* Ca4Zr3V8WO32 (space group Cm): r2SCAN meta-GGA maximum magnetic moment on an individual atom 0.71 Bohr magnetons, saturation magnetization 0.00 T, min(E$_{non}$-FM) − E$_{FM}$ -3 meV per magnetic atom
* scandium gallium germanide Sc$_{3}$Ga$_{2}$Ge$_{3}$ (space group I4cm), (3 1 0) facet: r2SCAN meta-GGA r2SCAN E$_{ads}$(CH$_{4}$, molecular) -0.25 eV
* PbYCuS3 (space group Pnma): r2SCAN+rVV10 bulk modulus B$_{0}$ 64 GPa
* Ag2HgGeSeS3 (space group Cm): r2SCAN meta-GGA ion-clamped dielectric constant (r²SCAN) 8.50